rev-vdW-DF2 on r²SCAN+rVV10 geometries gives Cd/1T-PtSe2 monolayer with one upper-face Se monovacancy (one Cd atom, no substrate) (remark: the same calculation in r2SCAN+rVV10 missed its lab check) an Eb at the lowest-energy site, relative to the free atom (positive = bound) of 0.82 eV, a transition-state energy for penetration relative to the free atom of 0.92 eV, a ΔE at the most stable site, relative to an adatom on the defect-free sheet of -0.74 eV and an energy at the top of the pass-through path measured from the adatom state on the pristine monolayer of 1.00 eV.
r2SCAN gives the H_i-N_i defect pair in Mo in Im-3m, #229 (108-site supercell, pair separation 3.89 Å, 1 common host neighbor, H coordinated by 4 Mo and N by 6 Mo) (remark: not checked against measurements; the interaction reaches far, so further shells and periodic images may matter) a binding energy Eb (positive values indicate an attractive interaction) of 0.094 eV.
RPBE on rescaled r²SCAN geometries predicts that the Al-F pair (Al on Cu's site and F on Cu's site) in Cu in Fm-3m (108-site supercell, 4.35 Å apart, on lattice sites 4.37 Å apart, sharing 1 host neighbour) (remark: the same calculation in r2SCAN missed its lab check on indium's pairs in Cu and Ag) has a binding energy Eb (positive values indicate an attractive interaction) of 0.009 eV.
rev-vdW-DF2 on r²SCAN+rVV10 geometries predicts that one Ru atom on defective free-standing monolayer 1H-MoS2 (a single V_S in the upper face) under 4% biaxial tension (remark: the same calculation in r2SCAN+rVV10 missed its lab check) has an Eb at the lowest-energy site, relative to the free atom (positive = bound) of 5.29 eV, a transition-state energy for penetration relative to the free atom of -3.03 eV, a ΔE at the most stable site, relative to an adatom on the defect-free sheet of -1.88 eV and an energy at the top of the pass-through path measured from the adatom state on the pristine monolayer of 0.37 eV.
r²SCAN+rVV10 predicts that one Re atom on free-standing monolayer 1H-MoS2 with one S vacancy in the upper face (remark: this method missed its lab check; a second code binds it more weakly; a lower state that displaces an atom of the sheet isn't counted) has an Eb at the lowest-energy site, relative to the free atom (positive = bound) of 4.71 eV.
rev-vdW-DF2 on r²SCAN+rVV10 geometries gives one Bi atom on free-standing monolayer 1H-WSe2 with two neighbouring Se vacancies in the upper face (remark: the same calculation in r2SCAN+rVV10 missed its lab check) an Eb at the lowest-energy site, relative to the free atom (positive = bound) of 3.09 eV, a transition-state energy for penetration relative to the free atom of 3.31 eV, a ΔE at the most stable site, relative to an adatom on the defect-free sheet of -2.76 eV and an energy at the top of the pass-through path measured from the adatom state on the pristine monolayer of 3.64 eV.
r²SCAN+rVV10 gives individual Sc atom on free-standing graphene with a pore-6 defect (six atoms of one ring removed), its 6 edge atoms each decorated with a single H (remark: this method missed its lab check) an Eb at the lowest-energy site, relative to the free atom (positive = bound) of 1.90 eV, a transition-state energy for penetration relative to the free atom of -0.90 eV, an energy relative to bulk Sc at its deepest site of 2.30 eV, a saddle-point energy for Sc permeation through the sheet, relative to bulk Sc of 3.29 eV, a ΔE at the most stable site, relative to an adatom on the defect-free sheet of -0.34 eV and an energy at the top of the pass-through path measured from the adatom state on the pristine monolayer of 0.65 eV.
PBEsol on rescaled r²SCAN geometries gives the substitutional-interstitial Cu-O pair (Cu on the Al site) in Al in Fm-3m, #225 (4.43 Å pair in a 108-site cell, 1 host atom common to both first shells, O–Al coordination number 4) (remark: not checked against measurements; takes r2SCAN's k-mesh correction, which is too large for this functional; may not be converged with the k-mesh) a binding energy Eb (positive values indicate an attractive interaction) of 0.030 eV.
rev-vdW-DF2 on r²SCAN+rVV10 geometries gives an Cu atom adsorbed on free-standing graphene containing a divacancy with 4 N-for-C substitutions around its edge (remark: the same calculation in r2SCAN+rVV10 missed its lab check) an Eb at the lowest-energy site, relative to the free atom (positive = bound) of 5.24 eV and a ΔE at the most stable site, relative to an adatom on the defect-free sheet of -4.86 eV.
RPBE on r²SCAN+rVV10 geometries predicts that one Mn atom on substrate-free graphene with a hexagonal six-atom vacancy whose 6 undercoordinated edge atoms are exchanged for N (remark: the same calculation in r2SCAN+rVV10 missed its lab check) has an Eb at the lowest-energy site, relative to the free atom (positive = bound) of 3.75 eV and a ΔE at the most stable site, relative to an adatom on the defect-free sheet of -3.98 eV.
RPBE on rev-vdW-DF2 geometries predicts that one yttrium atom on an unsupported, defect-free monolayer of 1H-TaS2 (remark: the same calculation in r2SCAN+rVV10 missed its lab check) has an Eb at the lowest-energy site, relative to the free atom (positive = bound) of 5.87 eV and a transition-state energy for penetration relative to the free atom of -1.92 eV.
r²SCAN+rVV10 gives one Ti atom on free-standing monolayer h-BN with a four-atom hole (one N and its three neighbours) whose 6 rim atoms are replaced by O (remark: this method missed its lab check) an Eb at the lowest-energy site, relative to the free atom (positive = bound) of 0.99 eV, a transition-state energy for penetration relative to the free atom of -0.85 eV, an energy relative to bulk Ti at its deepest site of 3.89 eV, a saddle-point energy for Ti permeation through the sheet, relative to bulk Ti of 4.03 eV, a ΔE at the most stable site, relative to an adatom on the defect-free sheet of -0.15 eV and an energy at the top of the pass-through path measured from the adatom state on the pristine monolayer of -0.01 eV.
RPBE on rescaled r²SCAN geometries gives interstitial nitrogen paired with off-centre substitutional oxygen on the iridium site in Ir in Fm-3m, #225 (108-site supercell, N–O distance 5.10 Å, no shared host neighbors, N coordinated by 4 Ir and O by 3 Ir) (remark: not checked against measurements; may include binding to the vacancy beside O; the interaction reaches far, so further shells and periodic images may matter) a binding energy Eb (positive values indicate an attractive interaction) of 0.215 eV.
rev-vdW-DF2 on r²SCAN+rVV10 geometries gives one Y atom on free-standing monolayer 1H-WS2 with a vacancy of one W and all its six S neighbours (remark: the same calculation in r2SCAN+rVV10 missed its lab check; the empty opening is metastable) an Eb at the lowest-energy site, relative to the free atom (positive = bound) of 8.01 eV, a transition-state energy for penetration relative to the free atom of -7.64 eV, a ΔE at the most stable site, relative to an adatom on the defect-free sheet of -6.09 eV and an energy at the top of the pass-through path measured from the adatom state on the pristine monolayer of -5.71 eV.
HSE06+rVV10 on r²SCAN+rVV10 geometries gives isolated Sr atom on a suspended pristine GaS monolayer (remark: the same calculation in r2SCAN+rVV10 missed its lab check) an Eb at the lowest-energy site, relative to the free atom (positive = bound) of 1.61 eV and a transition-state energy for penetration relative to the free atom of 1.57 eV.
HSE06+rVV10 on r²SCAN+rVV10 geometries predicts that one Mg atom on free-standing graphene with a divacancy whose 4 rim atoms are replaced by N and O in turn (remark: the same calculation in r2SCAN+rVV10 missed its lab check) has an Eb at the lowest-energy site, relative to the free atom (positive = bound) of 3.32 eV and a ΔE at the most stable site, relative to an adatom on the defect-free sheet of -3.15 eV.
HSE06+rVV10 on r²SCAN+rVV10 geometries predicts that Ti adatom on a free-standing GaS monolayer containing a single top-layer S vacancy (remark: the same calculation in r2SCAN+rVV10 missed its lab check; a lower state that displaces an atom of the sheet isn't counted) has an Eb at the lowest-energy site, relative to the free atom (positive = bound) of 3.86 eV and a ΔE at the most stable site, relative to an adatom on the defect-free sheet of -2.71 eV.
HSE06+rVV10 on r²SCAN+rVV10 geometries predicts that isolated Li atom on substrate-free 1T-ZrS2 single layer with a cross-layer S vacancy pair on nearest-neighbour top and bottom sites (remark: the same calculation in r2SCAN+rVV10 missed its lab check; the empty opening is metastable; a site away from the opening is lower) has an Eb at the lowest-energy site, relative to the free atom (positive = bound) of 2.77 eV and a ΔE at the most stable site, relative to an adatom on the defect-free sheet of 0.18 eV.
RPBE on r²SCAN+rVV10 geometries predicts that a single Ag atom on freestanding monolayer h-BN with a single B vacancy whose 3 rim atoms are exchanged for O (remark: the same calculation in r2SCAN+rVV10 missed its lab check) has an Eb at the lowest-energy site, relative to the free atom (positive = bound) of -0.30 eV, a transition-state energy for penetration relative to the free atom of 4.06 eV, a ΔE at the most stable site, relative to an adatom on the defect-free sheet of 0.08 eV and an energy at the top of the pass-through path measured from the adatom state on the pristine monolayer of 3.84 eV.
rev-vdW-DF2 on r²SCAN+rVV10 geometries predicts that one Cu atom on free-standing pristine monolayer 1T-HfS2 (remark: the same calculation in r2SCAN+rVV10 missed its lab check) has an Eb at the lowest-energy site, relative to the free atom (positive = bound) of 2.53 eV.
rev-vdW-DF2 on r²SCAN+rVV10 geometries predicts that Re (single atom) / free-standing pristine 1L 1T-TiS2 (remark: the same calculation in r2SCAN+rVV10 missed its lab check; a second code binds it more weakly) has an Eb at the lowest-energy site, relative to the free atom (positive = bound) of 6.25 eV and a transition-state energy for penetration relative to the free atom of -4.56 eV.
r2SCAN gives the C_i-H_i defect pair in Al2Cu in I4/mcm, #140 (modelled in a 96-site supercell of the θ phase) (remark: not checked against measurements) an E_bind for the most energetically favourable geometry found (positive if bound) of 0.152 eV.
RPBE on r²SCAN+rVV10 geometries predicts that one Ta atom on free-standing monolayer 1H-WSe2 with a vacancy of one W and all its six Se neighbours (remark: the same calculation in r2SCAN+rVV10 missed its lab check; the empty opening is metastable) has an Eb at the lowest-energy site, relative to the free atom (positive = bound) of 9.06 eV and a ΔE at the most stable site, relative to an adatom on the defect-free sheet of -7.87 eV.
RPBE on r²SCAN+rVV10 geometries gives one Fe atom on free-standing monolayer 1T-HfS2 with one S vacancy in the upper face (remark: the same calculation in r2SCAN+rVV10 missed its lab check) an Eb at the lowest-energy site, relative to the free atom (positive = bound) of 3.33 eV, a transition-state energy for penetration relative to the free atom of -1.39 eV, a ΔE at the most stable site, relative to an adatom on the defect-free sheet of -0.12 eV and an energy at the top of the pass-through path measured from the adatom state on the pristine monolayer of 1.82 eV.
RPBE on r²SCAN+rVV10 geometries predicts that one Hf atom on suspended single-layer 1H-WS2 with one O substituting for S on the upper side (remark: the same calculation in r2SCAN+rVV10 missed its lab check; a lower state that displaces an atom of the sheet isn't counted) has an Eb at the lowest-energy site, relative to the free atom (positive = bound) of 2.70 eV and a ΔE at the most stable site, relative to an adatom on the defect-free sheet of -1.37 eV.
HSE06+rVV10 on r²SCAN+rVV10 geometries predicts that one Na atom on free-standing monolayer h-BN with a single B vacancy, at 2% biaxial tension (remark: the same calculation in r2SCAN+rVV10 missed its lab check) has an Eb at the lowest-energy site, relative to the free atom (positive = bound) of 3.97 eV, a transition-state energy for penetration relative to the free atom of -1.00 eV, a ΔE at the most stable site, relative to an adatom on the defect-free sheet of -3.83 eV and an energy at the top of the pass-through path measured from the adatom state on the pristine monolayer of -0.86 eV.
RPBE on r²SCAN+rVV10 geometries gives one Al atom on free-standing graphene with a trivacancy (remark: the same calculation in r2SCAN+rVV10 missed its lab check) an Eb at the lowest-energy site, relative to the free atom (positive = bound) of 5.06 eV, a transition-state energy for penetration relative to the free atom of -4.78 eV, a ΔE at the most stable site, relative to an adatom on the defect-free sheet of -4.41 eV and an energy at the top of the pass-through path measured from the adatom state on the pristine monolayer of -4.13 eV.
rev-vdW-DF2 on r²SCAN+rVV10 geometries predicts that free-standing defect-free graphene with one Cr adatom, at 4% biaxial tensile strain (remark: the same calculation in r2SCAN+rVV10 missed its lab check) has an Eb at the lowest-energy site, relative to the free atom (positive = bound) of 0.60 eV and a transition-state energy for penetration relative to the free atom of 5.11 eV.
RPBE on r²SCAN+rVV10 geometries gives one Co atom on free-standing pristine monolayer InSe (remark: the same calculation in r2SCAN+rVV10 missed its lab check) an Eb at the lowest-energy site, relative to the free atom (positive = bound) of 2.59 eV and a transition-state energy for penetration relative to the free atom of -1.46 eV.
rev-vdW-DF2 on r²SCAN+rVV10 geometries predicts that V (single atom) / free-standing 1L h-BN with tetravacancy (1 B + 3 adjacent atoms missing) (remark: the same calculation in r2SCAN+rVV10 missed its lab check) has an Eb at the lowest-energy site, relative to the free atom (positive = bound) of 2.79 eV and a ΔE at the most stable site, relative to an adatom on the defect-free sheet of -2.02 eV.
rev-vdW-DF2 on r²SCAN+rVV10 geometries gives one K atom on a free-standing 1H-WSe2 sheet with a WSe3 vacancy complex cut from the top side, three Se neighbours of the missing W being absent (remark: the same calculation in r2SCAN+rVV10 missed its lab check) an Eb at the lowest-energy site, relative to the free atom (positive = bound) of 2.37 eV, a transition-state energy for penetration relative to the free atom of 0.02 eV, a ΔE at the most stable site, relative to an adatom on the defect-free sheet of -1.47 eV and an energy at the top of the pass-through path measured from the adatom state on the pristine monolayer of 0.92 eV.
r²SCAN+rVV10 gives a single Pd atom on free-standing graphene with a six-atom hole (one ring) (remark: this method missed its lab check) an Eb at the lowest-energy site, relative to the free atom (positive = bound) of 6.41 eV, an energy relative to bulk Pd at its deepest site of -1.97 eV and a ΔE at the most stable site, relative to an adatom on the defect-free sheet of -4.89 eV.